{"formula": "amorphous HfO2 with 6.7 OH per nm²", "case": "reaction O-H* + HfCpCl3 → O-HfCl3* + CpH (HfCpCl3 = trichloro(cyclopentadienyl)hafnium) at a full inhibitor layer of butanethiol (bound by BuSH + OH* → C4H9S* + H2O; 3.3 per nm²), 1.19 nm² cell, gas at 10 Pa", "xc": "transition-state theory on optB88-vdW//r2SCAN+rVV10", "remark": "not checked against measurements; an unconfirmed saddle; one patch of a glass that a learned potential made; with estimated vibrations", "log10 of the rate constant of the reaction from the adsorbed state in s⁻¹ (250 °C)": -6.7}
{"formula": "Mo native oxide, modeled as a-MoO₃ with 4.1 OH/nm²", "case": "reaction [C4H10O3P]* + Ru(tmm)(CO)3 → [C4H10O3P]Ru(tmm)(CO)2* + CO (Ru(tmm)(CO)3 = tricarbonyl(trimethylenemethane)ruthenium) at a full inhibitor layer of butylphosphonic acid (bound by BuPO3H2 + OH* → PC4H10O3* + H2O; 3.4 per nm²), 1.46 nm² surface unit cell, gas-phase pressure of 10 Pa", "xc": "transition-state theory on HSE06-D3(BJ)//r2SCAN+rVV10", "remark": "not checked against measurements; an unconfirmed saddle; one patch of a glass that a learned potential made; with estimated vibrations", "log10 of the net rate per site in s⁻¹, ignoring competing reactions (150 °C)": -16.6, "log10 of the net rate per site in s⁻¹, ignoring competing reactions (250 °C)": -13.3, "log10 of the net rate per site in s⁻¹, ignoring competing reactions (350 °C)": -11.1}
{"formula": "amorphous Al₂O₃ slab terminated by 7.2 F per nm²", "case": "bis(ethylcyclopentadienyl)ruthenium adsorbed on a full inhibitor layer of (dimethylamino)trimethylsilane (bound by SiMe3(NMe2) → SiMe3(NMe2)*; 0.9 per nm²), 1.11 nm² surface unit cell, gas-phase pressure of 10 Pa", "xc": "transition-state theory on r2SCAN+rVV10", "remark": "not checked against measurements; crowded by its periodic images; one patch of a glass that a learned potential made; the slab has a lower form; with estimated vibrations", "log10 of the equilibrium fractional coverage by the intact molecule, ignoring reactions (250 °C)": -5.2}
{"formula": "clean Ru(0001) surface", "case": "reaction C4H11OSi* → CH2* + C3H9OSi* at a full inhibitor layer of methoxytrimethylsilane (bound by SiMe3(OMe) → SiC4H11O* + ½ H2; 2.5 per nm²), 1.57 nm² supercell", "xc": "RPBE//r2SCAN+rVV10", "remark": "r2SCAN+rVV10 missed its lab check on layers' densities and losses; an unconfirmed saddle; some of the layer's molecules broke further as it was packed", "activation barrier [eV]": 0.30}
{"formula": "methylated amorphous SiO₂ with 2.8 × 10¹⁴ Si-CH₃/cm² and 1.4 × 10¹⁴ OH/cm² (SiOCH model)", "case": "reaction O-H* + Co(iPr-amd)2 → O-Co(iPr-amd)* + HiPr-amd (Co(iPr-amd)2 = bis(N,N'-diisopropylacetamidinato)cobalt), 1.45 nm² surface unit cell, gas-phase pressure of 10 Pa", "xc": "transition-state theory on r2SCAN+rVV10", "remark": "this method missed its lab check on sticking probabilities; one patch of a glass that a learned potential made; the slab may have a lower form", "Arrhenius activation energy of the reaction from the adsorbed state (250 °C) [eV]": 0.15, "log10 of the prefactor of the reaction from the adsorbed state in s⁻¹ (250 °C)": 11.8, "log10 of the rate constant of the reaction from the adsorbed state in s⁻¹ (250 °C)": 10.3, "log10 of the reverse rate constant in s⁻¹ (250 °C)": 6.9, "log10 of the reaction probability per collision (250 °C)": -0.4}
{"formula": "clean (100) surface of TiN", "case": "bis(ethylcyclopentadienyl)ruthenium adsorbed on a full inhibitor layer of p-toluidine (bound by toluidine → C7H8N* + ½ H2; 5.6 per nm²), 1.78 nm² supercell", "xc": "rev-vdW-DF2//r2SCAN+rVV10", "remark": "not checked against measurements", "molecular adsorption energy (negative if bound) [eV]": -0.51}
{"formula": "clean Mo(110) surface", "case": "(cyclopentadienyl)indium adsorbed on a full inhibitor layer of aniline (bound by aniline → C6H6N* + ½ H2; 2.6 per nm²), 1.54 nm² surface unit cell, gas-phase pressure of 10 Pa", "xc": "transition-state theory on optB88-vdW//r2SCAN+rVV10", "remark": "not checked against measurements; with estimated vibrations", "log10 of the equilibrium fractional coverage by the intact molecule, ignoring reactions (250 °C)": -6.9}
{"formula": "clean Cu(111) surface", "case": "reaction Ru(EtCp)2 → C14H17Ru* + H* (by C-H scission; Ru(EtCp)2 = bis(ethylcyclopentadienyl)ruthenium) at a full inhibitor layer of p-toluidine (bound by toluidine → C7H8N* + ½ H2; 4.0 per nm²), less one molecule per cell,, 1.48 nm² surface unit cell, gas-phase pressure of 10 Pa", "xc": "transition-state theory on optB88-vdW//r2SCAN+rVV10", "remark": "not checked against measurements; an unconfirmed saddle; assumes that the H is carried off; the inhibitors move aside, over an unknown barrier; with estimated vibrations", "log10 of the net rate per site in s⁻¹, ignoring competing reactions (150 °C)": -0.3, "log10 of the net rate per site in s⁻¹, ignoring competing reactions (250 °C)": -0.4, "log10 of the net rate per site in s⁻¹, ignoring competing reactions (350 °C)": -0.4}